TlAlSe$_{2}$ (space group I4/mcm), +2.25% (100) biaxial strain, out-of-plane dimension fixed
functional: PET-MAD-S 1.6 (machine-learned potential)
energy relative to the unstrained cell: 6.796 meV/atom
mean in-plane stress, positive in tension: 1.719 GPa

CuO (copper monoxide) (space group P4$_{2}$/mmc), +2.4% (001) biaxial strain, out-of-plane dimension fixed
functional: SevenNet-l3i5 (machine-learned potential)
energy relative to the unstrained cell: 10.28 meV/atom
mean in-plane stress, positive in tension: 5.932 GPa

WCrO$_{6}$ (space group P4/mmm), -3% (001) biaxial strain, out-of-plane dimension fixed
functional: MACE-MPA-0 (machine-learned potential)
energy relative to the unstrained cell: 31.60 meV/atom
mean in-plane stress, positive in tension: -14.45 GPa

HfO2 (space group P42/nmc), +0.5% biaxial strain in the (001) plane
functional: rVV10
energy relative to the unstrained cell: 0.885 meV/atom
mean in-plane stress, positive in tension: 2.730 GPa

α-aluminum orthophosphate, under biaxial strain of -0.8% in the (11$\bar{2}$0) plane
functional: DFT (PBE)
energy relative to the unstrained cell: 0.520 meV/atom
mean in-plane stress, positive in tension: -0.649 GPa

HfSnSi$_{2}$O$_{8}$ (space group I$\bar{4}$m2), +1.5% shear deformation between [100] and [001]
functional: DFT (PBE)
energy relative to the unstrained cell: 0.710 meV/atom
shear stress: 1.379 GPa

2H-aluminum monophosphide, +3% axial strain along [1$\bar{1}$00] at fixed cross-section
functional: PET-OMat-S+D3(BJ) (machine-learned potential)
energy relative to the unstrained cell: 8.550 meV/atom
uniaxial stress, positive in tension: 4.494 GPa

TaVO5 (space group C2/m), -1% biaxial strain in the (001) plane
functional: PET-OMat-S (machine-learned potential)
energy relative to the unstrained cell: 1.780 meV/atom
mean in-plane stress, positive in tension: -1.669 GPa